First-principles data

crystal	symmetry	theory	result
CsLaCo2Ni2Ge4	P-4m2	r2SCAN meta-GGA	D_calc 6.37 g/cm³; energy above the lowest-energy combination of other phases 105 meV/atom; energy of cohesion 4.22 eV atom⁻¹; Fermi-level density of states 0.54 per eV per atom
PdAg2	C2/m	r2SCAN meta-GGA	D_calc 10.89 g/cm³; energy above the lowest-energy combination of other phases 7 meV/atom; energy of cohesion 3.35 eV atom⁻¹; Fermi-level density of states 0.29 per eV per atom
Ca15OsO16	P4/mmm	r2SCAN meta-GGA	D_calc 4.06 g/cm³; energy above the lowest-energy combination of other phases 95 meV/atom; energy of cohesion 5.64 eV atom⁻¹
TaNbC	Pca21	r2SCAN meta-GGA	D_calc 11.38 g/cm³; energy above the lowest-energy combination of other phases 43 meV/atom; energy of cohesion 7.95 eV atom⁻¹; Fermi-level density of states 0.33 per eV per atom